Calculated properties

When the reaction Ru(CH2CHCH2)2(cod)* → Ru(CH2CHCH2)(CH2CHCH)(cod)* + H* on Ru(0001) precovered with 7.5 O per nm² (1.59 nm² cell, cod: 1,5-cyclooctadiene) is calculated with harmonic transition-state theory on RPBE//rev-vdW-DF2 (remark: may be too fast, as any rise to the separated fragments isn't counted; the reactant is unbound in this method, so this means little), the log10 of the forward rate constant in s⁻¹ (200 °C) is 5.7, the log10 of the forward rate constant in s⁻¹ (300 °C) is 6.9 and the log10 of the forward rate constant in s⁻¹ (400 °C) is 7.8.
When the second intermediate in the aqueous cleavage of the Si-Si bond of SiH(OH)-SiH2 in the ring SiH(OH)(SiH2)5 (a cluster model of amorphous silicon) by OH⁻ (3 further explicit waters, etchant at 1 mol/L, associative path; at this point: with the bond broken and a new group on the center) is calculated with B3LYP-D4/C-PCM, the Si-Si distance (bond to the leaving group) is 4.221 Å.
We ran ωB97M-V//ωB97X-D3(BJ) on the gas-phase dissociative electron attachment e⁻ + SeH(NHtBu) → Se(NHtBu)⁻ + H (remark: not checked against measurements) and found that its thermochemical threshold energy at 0 K is 1.35 eV.
We ran rev-vdW-DF2 on the band of the symmetric Si-H stretch of SiH3 bonded to Si (one mode per cell) at the reacting site after the step SiH4(g) → SiH3* + H* (at the two atoms of one dimer (bare Si and bare Si)) on Si0.75Ge0.25(001)-2×1 (clean) (cell covering 2.4 square nanometres) (remark: not checked against measurements; the product may have lower forms) and found that its infrared intensity (per cell, field normal to the surface) is 4.1 km/mol.
When substitutional Rh on the Si site in β-Si3N4 (P63/m) (defects of charge +1 at 1×10²⁰ cm⁻³, 300 K, single-mode relaxation time approximation, no scattering by free electrons or holes) is calculated with r2SCAN + T-matrix and Boltzmann transport (remark: this method missed its lab check on dopants that give free carriers; the defect's scattering is probably a little low; may not be converged in the phonon mesh; this method makes the pure crystal's conductivity far too high), the phonon frequency (below which 50% of the heat is carried) is 2.7 THz and the phonon mean free path (below which 50% of the heat is carried) is 170 nm.
We ran LAK on r2SCAN geometries on an O atom (bonded to 4 Zn at 1.93 to 2.17 Å) in amorphous In-Zn oxide (In:Zn = 1:2) (defect-free, quenched sample 3) (remark: such values missed their lab check; a learned potential made the glass) and found that its quadrupole coupling C_Q of ¹⁷O is -2.42 MHz.
When a near-interface Si vacancy in SiO2/Si0.75Ge0.25(110) with the Si0.75Ge0.25 strained to match Si (Si0.75Ge0.25 side of interface 1, d = 2.9 Å, NN = 2 Ge + 2 Si) is calculated with hybrid DFT (HSE06) (remark: one site in one model; a metastable level; the carrier is trapped on other atoms nearby; this method missed its lab check; includes rebonding), the vertical level above valence band of Si0.75Ge0.25 (charge -1 to -2) is 1.37 eV, the relaxation energy after the vertical transition (charge -1 to -2) is 0.67 eV, the vertical level above valence band of Si0.75Ge0.25 (charge -2 to -1) is 0.46 eV, the relaxation energy after the vertical transition (charge -2 to -1) is 0.24 eV and the mass-weighted displacement ΔQ between the charge states (-1/-2) is 12.2 amu^½ Å.
When AlH2(N(CH3)3) adsorbed on Al/Cu-terminated η2-CuAl(001) (axes b < c < a) is calculated with rev-vdW-DF2, the shortest bond from adsorbate Al to surface Al is 2.58 Å, the shortest bond from adsorbate Al to surface Cu is 2.66 Å, the shortest bond from adsorbate H to surface Al is 1.72 Å, the Al-N bond length within the adsorbate is 2.10 Å, the longest C-N bond length within the adsorbate is 1.49 Å and the longest Al-H bond length within the adsorbate is 1.83 Å.